DFT (r2SCAN) run on ordered Hf1.5Ti1.5Au [#51], 2/2 superlattice finished: DOS within ~0.4 eV of E_F = 0.896 states/eV per atom
AM05 run on Sc2CdO [#166] finished: DOS within ~0.4 eV of E_F = 0.604 states/eV per atom
v2-sregTM run on LiRuSc2 [#225] finished: DOS within ~0.4 eV of E_F = 0.647 states/eV per atom
DFT-PBEsol run on PdPtW [#44] finished: DOS within ~0.4 eV of E_F = 0.531 states/eV per atom
DFT (LDA) run on CoMoTiNb [#99] finished: DOS within ~0.4 eV of E_F = 0.926 states/eV per atom
DFT (r2SCAN) run on RhTi3Hf2 [#166] finished: DOS within ~0.4 eV of E_F = 1.210 states/eV per atom
DFT-PBEsol run on Pd2Li [#227] finished: DOS within ~0.4 eV of E_F = 0.456 states/eV per atom
DFT (r2SCAN) run on Zr2HfN [#36] finished: DOS within ~0.4 eV of E_F = 0.607 states/eV per atom
TASK run on Pd3S [#63] finished: DOS within ~0.4 eV of E_F = 0.471 states/eV per atom
DFT (r2SCAN) run on CaLaGa4 [F-43m] finished: DOS within ~0.4 eV of E_F = 0.497 states/eV per atom
r2SCAN-L run on ordered WSi0.5Ge1.5 [#38] finished: DOS within ~0.4 eV of E_F = 0.225 states/eV per atom
optB86b-vdW run on PtCoMg4Ba2 [#12], 2/2 superlattice finished: DOS within ~0.4 eV of E_F = 0.783 states/eV per atom, spin polarization around the Fermi energy = -8.56 %, highest spin magnetic moment among all atomic sites = 0.227 μB
DFT-PBEsol run on PtNbSi [#62] finished: DOS within ~0.4 eV of E_F = 0.577 states/eV per atom
DFT (LDA) run on BiAl3Te2 [#139] finished: DOS within ~0.4 eV of E_F = 0.339 states/eV per atom
DFT-PBEsol run on Zn4PtPdY6 [#47], 1/1 superlattice finished: DOS within ~0.4 eV of E_F = 0.681 states/eV per atom
DFT-PBEsol run on CuHf [#129] finished: DOS within ~0.4 eV of E_F = 0.520 states/eV per atom, highest Gamma-point phonon wavenumber of the calculated cell = 179.8 cm^-1
DFT (r2SCAN) run on ordered YSi0.5Ge0.5 [#38], 3/3 superlattice finished: DOS within ~0.4 eV of E_F = 0.468 states/eV per atom
DFT-PBEsol run on PtGaTa6 [#200] finished: DOS within ~0.4 eV of E_F = 1.083 states/eV per atom
DFT (r2SCAN) run on BiMnNi6 [#225], 1/1 superlattice finished: DOS within ~0.4 eV of E_F = 0.604 states/eV per atom, spin polarization around the Fermi energy = -22.65 %, highest spin magnetic moment among all atomic sites = 3.796 μB
DFT-PBEsol run on InAgCu2 [#59] finished: DOS within ~0.4 eV of E_F = 0.283 states/eV per atom
MS2 run on 1T-TaSe2 [#164] finished: DOS within ~0.4 eV of E_F = 0.477 states/eV per atom
DFT-PBEsol run on CoPt2W [#40] finished: DOS within ~0.4 eV of E_F = 0.805 states/eV per atom, spin polarization around the Fermi energy = -17.41 %, highest spin magnetic moment among all atomic sites = 0.672 μB
DFT-PBEsol run on MoHf4 [#12] finished: DOS within ~0.4 eV of E_F = 1.013 states/eV per atom
r2SCAN+D3(BJ) run on Ru2Ge [#62] finished: DOS within ~0.4 eV of E_F = 0.810 states/eV per atom
rMS-RPBEl run on Ti2CdAu [Pmm2], 3 + 3 superlattice finished: DOS within ~0.4 eV of E_F = 0.709 states/eV per atom
DFT-PBEsol run on IrFeHf2 [#225] finished: DOS within ~0.4 eV of E_F = 0.554 states/eV per atom, spin polarization around the Fermi energy = 40.38 %, highest spin magnetic moment among all atomic sites = 1.234 μB, E_MAE (easy axis > 0) = 0.000 meV/atom, magnetocrystalline anisotropy energy density (positive for an easy axis) = 0.000 MJ/m³, orbital magnetic moment μ_L of the most magnetic species = 0.020 μB
DFT (LDA) run on Ga2NiCo [#123], 1/1 superlattice finished: DOS within ~0.4 eV of E_F = 0.496 states/eV per atom
DFT (r2SCAN) run on TiCu3 [#59] finished: DOS within ~0.4 eV of E_F = 0.558 states/eV per atom
r2SCAN+D3(BJ) run on 3R-NbSe2 [R3m] finished: DOS within ~0.4 eV of E_F = 0.712 states/eV per atom
DFT (r2SCAN) run on cubic PbBaO3 finished: DOS within ~0.4 eV of E_F = 0.333 states/eV per atom
SOGGA run on Ni2CuAl3 [Cmmm] finished: DOS within ~0.4 eV of E_F = 0.289 states/eV per atom
DFT-PBEsol run on Ni2Rh4WTa [#38], 3/3 superlattice finished: DOS within ~0.4 eV of E_F = 0.643 states/eV per atom